Computed values

Formula & Symmetry & measured & Functional & Remark & Formation energy [eV per atom] \\
\hline
α-Si$_3$N$_4$ & P31c & formation enthalpy = -828.9 kJ/mol (α) & r2SCAN+SOC & - & -1.28 \\
cubic GaSr$_3$O & Pm-3m & - & r²SCAN & - & -1.37 \\
SnB2TiO6 & R-3 & - & r²SCAN & - & -2.50 \\
monoclinic Pb2CdSeSTe & Cm & - & GAM & doubtful: it relaxed to a cell whose proportions differ from the given one's by over 8% & -0.34 \\
tetragonal ZnSr$_2$ & I4/mmm & - & SevenNet-l3i5 (machine-learned potential) & - & -0.15 \\
tetragonal Rh$_2$RuZrB & P4/mmm & - & r²SCAN & - & -0.70 \\
YTiNb2Ge2 & P4mm & - & BEEF-vdW & - & -0.50 \\
Ba3Be3AsP2H3 & R3 & - & r2SCAN+D3(BJ) & doubtful: it includes the strain energy of another functional's geometry & -0.83 \\
cubic Mo$_6$SiAs & Pm-3 & - & PBEsol & - & -0.23 \\
Rh2CuAl & P4/mmm & - & r2SCAN-L & doubtful: it includes the strain energy of another functional's geometry & -0.52 \\
chalcopyrite Ga$_2$AsSb & - & - & HSE06 & - & -0.34 \\
rhombohedral Sc$_2$LaN & R-3m & - & PBEsol & - & -0.95 \\
tetragonal Ge$_4$S$_3$Se & P4/mmm & - & PBEsol & - & -0.25 \\
rhombohedral CoFe$_3$Nb$_2$ & R-3m & - & r²SCAN & doubtful & -0.04 \\
tetragonal AgZrNb & I4mm & - & PBEsol & - & 0.04 \\
orthorhombic ZrO$_2$ & Pnma & ZrO2 (phase not stated): formation enthalpy = -258.2 kcal/mol (298 K) & PBEsol & - & -3.51 \\
monoclinic SnMnCu$_2$SSe$_3$ & Cm & - & vdW-DF & doubtful: it includes the strain energy of another functional's geometry & -0.34 \\
LiCuInAlTe4 & I-4 & - & AM05 & doubtful: it includes the strain energy of another functional's geometry & -0.41 \\
Zn7S2Se2Te3 & C2/m & - & MACE-MPA-0 (machine-learned potential) & - & -0.34 \\
Ga2Al2In3P7 & Imm2 & - & HSE06 & - & -0.49 \\
rhombohedral Al$_4$PbSb$_4$S & R3m & - & PBEsol & - & -0.15 \\
rhombohedral AlFeH$_6$ & R-3 & - & LDA & doubtful: it includes the strain energy of another functional's geometry & 0.04 \\
rhombohedral Sb$_2$S$_2$Se & R-3m & - & vdW-DF-cx & - & -0.34 \\
cubic Al$_2$Ir & Fm-3m & - & optB88-vdW & - & -0.74 \\
orthorhombic ZnCd$_3$S$_4$ & Pmm2 & - & r²SCAN & - & -0.86 \\
cubic Ga$_2$Ir & Fm-3m & - & vdW-DF-C09 & - & -0.28 \\
orthorhombic Cu$_2$SrO$_3$ & Cmmm & - & BLYP & - & -1.50 \\
tetragonal SnGa$_4$Sb$_2$Te & I-42m & - & LDA & - & -0.14 \\
tetragonal Au$_2$CuAsS$_4$ & I-42m & - & r2SCAN+SOC & - & -0.02 \\
rhombohedral Pt$_2$KSe$_3$ & R-3m & - & r²SCAN & - & -0.75 \\
hexagonal ZnTi$_6$As$_2$ & P-62m & - & HSE06 & - & -0.66 \\
In3Al3P2As4 & P3m1 & - & rMS-RPBEl & - & -0.37 \\